Computed values

Formula; System; Method; Remark; Result
alpha-cristobalite SiO2 (101) surface carrying 4.9 × 10¹⁴ single silanols/cm²; "band of the rock of CH3 bonded to C (mixed with the C-C stretch of CH3 bonded to C; the 3rd highest in wavenumber of 5 such; 6 modes per cell) at the reacting site after the step O-H* + Hf(OiPr)4 → O-Hf(OiPr)3* + iPrOH, 1.6 nm² cell"; rev-vdW-DF2; "not checked against measurements; the product may have lower forms"; infrared intensity (per cell, field normal to the surface) 1.9 km/mol
N replacing O near the interface of an amorphous Al2O3 layer on amorphous In3GaZn2O8; 6.9 Å into the amorphous In3GaZn2O8 from interface 1, at a site bonded to 1 Ga + 1 In + 2 Zn; DFT (r2SCAN); "one site in one model; a metastable level in HSE06; the glass itself may hold the carrier; the same calculation in HSE06 missed its lab check"; transition level above valence band of amorphous In3GaZn2O8 (0/-1) 0.36 eV
zincblende SiGe; Hg atom occupying a Si lattice site (HgSi), an ordered alloy, charge +1, spin 3/2, about Td symmetry, nucleus: Si with 4 Ge at 2.40 Å, 6.8 Å from the atom with the most spin, mean of 12 alike, the lower in isotropic coupling's size of 2 such; DD-PBE0 on HSE06 geometries; "the ground state is unsure; probably depends on the cell's size; sensitive to the k-mesh; the isotropic part lacks core polarization"; "isotropic ²⁹Si hyperfine coupling a 0.30 MHz; axial ²⁹Si hyperfine coupling b (A∥ = a + 2b) -0.16 MHz"
Hf at the Σ17 (530)[001] symmetrical tilt grain boundary in body-centred cubic Mo; one solute atom per 0.87 nm²; DFT (PBEsol); only its sign in r2SCAN was checked against measurements; Rice-Wang change in the work of separation per solute atom (negative if embrittling) (solute left where the cleavage finds it) -0.08 eV